Calculated properties

Formula  Symmetry  Method  Result
orthorhombic F₇Na₂NiV  Imma  r²SCAN+U  density ρ 3.48 g/cm3; energy relative to the most stable decomposition products 7 meV per atom
monoclinic LuO₆RuSr₂  P2₁/c  HSE06  net magnetic moment μ 0.00 μB per atom
trigonal As₂CaCd₂  P3̄m1  r²SCAN+rVV10  B0 58 GPa
quadruple perovskite CaMn₃O₁₂V₄  -  r²SCAN  maximum on-site magnetic moment 3.54 μB; Js 1.10 T; spin polarization ratio at the Fermi energy (absolute value) 100 %; energy gain of the FM state over the most stable alternative spin configuration 15 meV per magnetic atom